[transition-state theory on r2SCAN+rVV10] amorphous phase of SiO2, one HCl molecule, at one cell's bottleneck, in a ring of 9 Si and 9 O atoms, centred 2.51 Å from the nearest atom of the undisturbed glass, closest contact H to O 1.70 Å (remark: not checked against measurements; a learned potential made the glass; may hold only below about 10^5 Pa; uncertain by an order of magnitude or more; a real film may be far more permeable): log10 of that cell's dilute-gas permeability in mol/(m s Pa) at 25 °C = -17.8